Simulation summary

tetragonal Ga3BP4 (P-4m2), +1.5% biaxial strain in the (001) plane | GFN1-xTB (tight binding) | strain-induced change in total energy 3.549 meV atom⁻¹ | mean in-plane stress σ∥ (positive = tensile) 1.867 GPa